At the r2SCAN+SOC level, the (100) surface of PtPd4Bi [C2/m] (9.3 Å film) shows a work function Φ of 4.8 eV.
According to r2SCAN+D3(BJ), the (100) face of V-Mo-Ru compound VMoRu [P4/nmm] (t_film = 4.5 Å) (remark: doubtful) has a work function Φ of 4.0 eV.
At the r²SCAN level, the (001) face of Ti-W compound TiW2 [I4/mmm] (t_film = 4.7 Å) shows a work function Φ of 3.7 eV.
According to SCAN+rVV10, the (100) face of MgCo2B2 (magnesium cobalt boride) [I4/mmm] (t_film = 6.9 Å) has a work function Φ of 4.5 eV.